DFT results

## defect complex of an oxygen vacancy and an added fluorine atom near the a-HfO₂/a-InGa₃Zn₂O₈ heterointerface, 2.5 Å into the a-InGa₃Zn₂O₈ from interface 1
HSE06 results
remark: one site in one model; includes a wider rearrangement of the stack; a lower structure may be missing; not checked against measurements
binding energy (positive if bound) relative to interstitial F 5.4 Å into the amorphous InGa3Zn2O8 (Fermi level at the VBM of amorphous InGa3Zn2O8): -1.70 eV
binding energy (positive if bound) relative to interstitial F 5.4 Å into the amorphous InGa3Zn2O8 (Fermi level at mid-gap of amorphous InGa3Zn2O8): 1.16 eV